First-principles data

formula & system & functional & remark & result \\
\hline
CF$_4$ on an a-Al$_2$O$_3$ surface with an OH density of 7.2 nm⁻² & molecular adsorption, coverage 0.90 nm⁻² & RPBE-D3//r²SCAN+rVV10 & not checked against measurements; one small patch, and a learned potential made the glass; the surface is metastable, as it has a lower form; a bond of the surface opens & ΔE$_{ads}$ (negative means binding) -0.20 eV \\
Cl-covered Si(110) & reaction SiH4(g) + Cl* → SiH3* + HCl(g) (exchange with a surface group; the two bonds swap partners) at a surface Si atom, 1.25 nm² cell & r²SCAN+rVV10 & includes the strain of a crowded layer & change in activation energy on including ZPE, with the adsorbed state as the initial state -0.04 eV; ΔE$_{ZPE}$ of the TS with respect to the separated reactants -0.02 eV; change in zero-point energy on adsorption, before reaction 0.02 eV; difference in zero-point energy between the separated products and the separated reactants (products minus reactants) 0.00 eV \\
boron on silicon's site with extra hydrogen near the interface of amorphous SiO$_2$ on amorphous InGaZnO$_4$, model 2 & distance from interface 1 into the amorphous SiO$_2$: 3.0 Å & HISS & one site in one model; not checked against measurements & binding energy of H relative to a free H atom (positive if bound), charge state +1 before and after binding 4.08 eV; binding energy of H relative to a free H atom (positive if bound), charge state 0 before and after binding 5.48 eV; dissociation energy for release of a free H atom, E$_F$ = E$_{VBM}$ of a-InGaZnO$_4$ 4.58 eV \\
rutile TiO$_2$ supercell (8 formula units) containing 1 oxygen vacancy and 2 Al substituting for Ti & most stable candidate in the search, (101) layer of P1 symmetry locked in plane to the RuO$_2$ lattice & DFT-LDA & not checked against measurements & energy of the strained cell relative to the stress-free cell 3.5 meV per formula unit; mean of the two in-plane principal stresses (tension taken as positive) -1.7 GPa; in-plane strain ε$_∥$ applied via the basal lattice parameter (> 0 for tension) -1.63 %; in-plane misfit strain from the c lattice constant (tensile positive) 5.13 % \\
freestanding Hf$_{0.5}$Zr$_{0.5}$O$_2$ membrane with (001) faces and 6 cation layers, derived from the polar oIII polymorph (Pca2_1) & polar axis c, Hf and Zr in alternate planes, at +1.5% biaxial strain, with 1 × (OH⁻ added on the positive face and H⁺ added on the negative face) per 27 Å² cell & r²SCAN+rVV10 & not checked against measurements & mean metal–OH distance for OH bonded to 2 metal atoms at the negative polar face 2.20 angstrom; mean q$_{Bader}$ of OH bound to 2 cations (P− surface) -0.68 e \\
the reaction CH* → C* + H* on Ir(111) precovered with 7.8 CH per nm² & 1.03 nm² cell & RPBE//rev-vdW-DF2 & not checked against measurements & reaction energy with each species adsorbed separately 0.97 eV \\
low-density amorphous InGaZnO$_4$ (4.75 g/cm³) & In atom (with a share of the trapped electrons; neighbours O at 2.12, 2.14 and 2.19 Å; nearest metal Zn at 2.57 Å; 3.12 Å from the defect) at interstitial H (charge -1; as a hydroxyl; nearest metals Zn at 2.6 Å, In at 2.7 Å, Ga at 2.7 Å, Zn at 2.8 Å and Ga at 2.9 Å) & r2SCAN meta-GGA & such values missed their lab check, which had only other elements; a learned potential made the glass; metals trap two of the electrons, and in HSE06 such forms are almost never as stable as charge +1; includes a lasting rearrangement of the glass & C_Q(¹¹⁵In) -403 MHz; electric-field-gradient (EFG) asymmetry η 0.63 \\
Al,Ga-codoped t-Hf$_{0.5}$Zr$_{0.5}$O$_2$ (P42/nmc) with 3.12% Al and 3.12% Ga on the cation sublattice and 1.56% of O sites vacant for charge compensation & cell and ions relaxed to zero stress, single Hf$_{15}$Zr$_{15}$AlGaO$_{63}$ SQS cell & HSE06 on r²SCAN+rVV10 geometries & the same calculation in r2SCAN+rVV10 missed its lab check & energy difference from the polar Pca2_1 phase, E − E(Pca2_1) 12.8 meV per formula unit \\
polar orthorhombic (Pca21) Hf$_{0.5}$Zr$_{0.5}$O$_2$ with Ba on 3.12% of the cation sites and compensating vacancies on 1.56% of the O sites & ε$_{biax}$ = -3%, (111) film, one Zr$_{16}$Hf$_{15}$BaO$_{63}$ SQS, monodomain, axes: 1 long, 3 along P (P = 0 in fluorite) & r2SCAN meta-GGA & not checked against measurements & stiffness matrix element C11 415 GPa; stiffness matrix element C22 378 GPa; stiffness matrix element C33 367 GPa; stiffness matrix element C23 124 GPa; stiffness matrix element C13 132 GPa; stiffness matrix element C12 167 GPa \\
titanium-doped Hf$_{0.5}$Zr$_{0.5}$O$_2$, antipolar orthorhombic phase (Pbca), dopant concentration 6.25% of cation sites & polar-phase (001) in-plane lattice, ε$_∥$ = +1%, this phase in its lowest-energy epitaxial orientation, single quasirandom Hf$_{15}$Zr$_{15}$Ti$_2$O$_{64}$ supercell & r²SCAN+rVV10 & not checked against measurements & smallest pseudocubic lattice constant 4.954 angstrom; middle pseudocubic lattice parameter 5.069 angstrom; longest edge of the pseudocubic cell 5.295 angstrom \\
K atom inserted into amorphous Si$_3$N$_4$ & q = +1, midgap Fermi level, mean over the most stable site in each supercell & DD-PBE0 on r²SCAN geometries & not checked against measurements; a learned potential made the glass; the guest binds to a flaw of the glass in some cells; the glass settled further in some cells & solution energy relative to an isolated K atom -1.41 eV \\
gaseous IrMeF3 & name: trifluoro(methyl)iridium & ωB97X-D3(BJ) & a ground state's spin is unsure & energy of zero-point vibrations 1.168 eV; lowest vibrational frequency in the harmonic approximation 121 cm-1; highest harmonic vibrational frequency 3206 cm-1 \\
gaseous Ti(OH) & name: hydroxotitanium & CCSD(T)//ωB97X-D3(BJ) & not checked against measurements & anion vertical detachment energy 0.95 eV \\
Cl2 adsorbed on chlorinated monoclinic HfO2(-111), with 2.3 terminal Cl and 6.9 bridging Cl per nm² & coverage 0.76 per nm², intact & r²SCAN+rVV10 & not checked against measurements & ΔE$_{ads}$ (negative means binding) -0.32 eV \\
wet-chemical oxidation of SiGe by aqueous peracetic acid as modeled at the Ge-H bond of the GeH$_2$(SiH$_3$)-H cluster & 3 additional explicit water molecules, 1 M etchant, single-step oxidation & ωB97M-V/SMD//B3LYP-D4 & this method missed its lab check; the change with temperature is unreliable; B3LYP-D4 and ωB97M-V disagree, so the saddle may be misplaced; probably too high, as this functional overestimates saddles with a long O-O bond; ωB97M-V's barriers for Ge and SiGe are far above those from measured etch rates & ΔG‡ at 80 °C (maximum rise in G from the reactants or any prior minimum) 142.4 kJ mol⁻¹; per-bond log10 TST rate (rate in s⁻¹) for 1 M etchant at T = 80 °C -8.2 \\
cleavage of the Si–Si bond in the Si cluster model Si(SiH$_3$)$_2$(OH)-SiH$_3$ by aqueous HF$_2$⁻ & no further explicit waters, etchant at 1 mol/L, associative path & LC-ωPBE-D3(BJ)/SMD//B3LYP-D4 & this method missed its lab check; with so few waters the separated reactants lie too high, so the etchant seems too reactive & G$_{rel}$ of the reactant complex (RC) at 25 °C, with the infinitely separated reactants set to zero 8.0 kJ mol⁻¹; free energy of TS1 (Si–F formation with H transfer) relative to the isolated reactants at 25 °C 65.3 kJ mol⁻¹; free energy of the adduct intermediate relative to the isolated reactants at 25 °C 29.6 kJ mol⁻¹; ΔG(25 °C) for separated reactants → TS2 (2 H transfers accompanying Si–Si cleavage) 86.5 kJ mol⁻¹; Gibbs free energy of the product complex relative to the separated reactants at 25 °C -86.8 kJ mol⁻¹ \\
polar orthorhombic (Pca21) HfO$_2$ with La on 6.25% of the cation sites and compensating vacancies on 1.56% of the O sites & (001) epitaxial film, +2% biaxial strain, alloy modeled by one Hf$_{30}$La$_2$O$_{63}$ SQS & r²SCAN+rVV10 & - & mean Bader charge on La atoms 2.15 e; mean Bader charge on Hf atoms 2.73 e; mean Bader charge on O atoms -1.37 e \\
In-Ga-Zn oxide (amorphous, 1:1:4 metal atomic ratio) & O atom (neighbours Zn at 1.95 Å (which has 4 O), Zn at 2.09 Å (4 O), Zn at 2.12 Å (5 O), In at 2.13 Å (5 O)), pristine structure from quench run 1, 1 eV line broadening, absolute energy scale set by the measured peak of ZnO & LAK with a full core hole on r²SCAN geometries & not checked against measurements; a learned potential made the glass & X-ray absorption cross-section σ at O K-edge peak 1 of 2 1.13 Mb; O K-edge absorption cross section at the 2nd of 2 peaks 0.35 Mb \\
TiSi$_2$ thermal ALD (Ti(C$_6$H$_6$)$_2$ → Si$_2$Cl$_6$ → H$_2$) on Si-terminated C54-TiSi$_2$(111) & doses: 10 Pa for 2 s then 100 Pa for 10 s then 100 Pa for 10 s, with 5 s purges & a mean-field microkinetic model on r²SCAN+rVV10//rev-vdW-DF2 (worse than guessing on published processes) & this model missed its lab check; the model has no sink for the precursor's carbon, so any that stays limits growth; saturation is unsure, as dense layers rebuild the surface; no growth of TiSi2, with solid SiC favoured; that may be false, as this functional puts deposition too far uphill; not yet steady & net Si growth per cycle at 200 °C 0.0088 atoms/nm²; net Ti growth per cycle at 200 °C 0.0067 atoms/nm² \\
gaseous GeCl3(NH2) & name: aminotrichlorogermane & ωB97M-V//ωB97X-D3(BJ) & - & energy of the relaxed cation relative to the cation at the neutral geometry -0.87 eV \\
CH3CCH adsorbed on Al-terminated Al3Ta(110) & - & rev-vdW-DF2 & - & adsorption-induced change in zero-point energy 0.05 eV; net QTAIM charge on the adsorbate -1.63 e; adsorption-induced work function shift Δφ for a surface area of 1.4 nm² per adsorbate -0.13 eV; highest harmonic vibrational frequency of the adsorbate 2976 cm-1 \\
H interstitial in amorphous In-Ga-Zn-O (In:Ga:Zn = 2:3:1) & defect charge -1, H lying 2.42 Å from the closest O and bound to Ga at 1.89 and 1.97 Å and to In at 1.99 Å & r2SCAN meta-GGA & a learned potential made the glass; this method's wavenumbers just missed their lab check & ω$_{max}$ of H (harmonic) 1241 cm-1; Bader net charge on hydrogen -0.51 e \\
the reaction Ru(C6H6)(chd)* → Ru(cyclo[CH2CHCHCHCHCH])(C6H6)* + H* on Ru(0001) precovered with 5.0 O per nm² & 1.59 nm² cell, chd: 1,3-cyclohexadiene & r²SCAN+rVV10//rev-vdW-DF2 & the same calculation in rev-vdW-DF2 missed its lab check on clean surfaces' barriers; any barrier to entering the layer is left out & transition-state energy relative to the gas-phase reactant -0.52 eV \\
polar orthorhombic (Pca21) Hf0.5Zr0.5O2 with Y on 3.12% of the cation sites, Sc on 3.12% of the cation sites and compensating vacancies on 1.56% of the O sites & stress-free, one quasi-random Hf15Zr15YScO63 cell & DFT-LDA & not checked against measurements & average high-frequency dielectric constant ε$_∞$ 5.26 \\